- CuAgHgSnSe₄ (No. 82): WC (remark: doubtful: it includes the strain energy of another functional's geometry) energy of mixing from Cu2HgSnSe4 and Ag2HgSnSe4 in the I-42m structure -3.083 meV/atom